Calculated properties

r²SCAN gives Sb at the Σ7 (21-30)[0001] symmetric tilt grain boundary in hcp Ru (substituting on the most open Ru site, one solute atom per 0.61 nm²) (remark: this method missed its lab check) a segregation energy from a substitutional site in bulk Ru (negative if bound) of -1.40 eV.